Simulation summary

* wurtzite GaN (space group P63mc), Ca on Ga's site next to F on N's site, charge 0, spin 1/2, about C1 symmetry, nucleus: N with 4 Ga at 1.93 to 1.96 Å, 1.96 Å from the atom with the most spin, the lower in isotropic coupling's size of 2 such: r²SCAN on HSE06 geometries (remark: this charge is never the stable one; in a test radical the isotropic part was over 25% off the all-electron value) ¹⁴N isotropic hyperfine coupling constant 39.4 MHz, dipolar hyperfine coupling T of ¹⁴N (A∥ = A_iso + 2T) 3.94 MHz
* wurtzite AlN (space group P63mc), B_Al-V_N, charge +2, spin 1/2, about Cs symmetry, nucleus: N with 4 Al at 1.84 to 1.91 Å, 1.84 Å from the atom with the most spin, mean of 2 alike: r²SCAN on HSE06 geometries (remark: in a test radical the isotropic part was over 25% off the all-electron value) ¹⁴N isotropic hyperfine coupling constant 7.44 MHz, dipolar hyperfine coupling T of ¹⁴N (A∥ = A_iso + 2T) 1.74 MHz
* h-BN (space group P63/mmc), C on B's site next to N on B's site, at the measured lattice, charge 0, spin 1/2, about C1 symmetry, nucleus: N with 2 N at 1.40 to 1.41 Å, part of the defect and with the most spin: HSE06 hybrid DFT ¹⁴N isotropic hyperfine coupling constant 42.6 MHz, dipolar hyperfine coupling T of ¹⁴N (A∥ = A_iso + 2T) 40.8 MHz, ¹⁴N quadrupole coupling constant e²qQ/h 4.51 MHz, EFG asymmetry parameter η 0.36, atomic spin population (Voronoi partitioning) 0.669 electrons, site-projected net spin of s character (PAW sphere) 0.023 electrons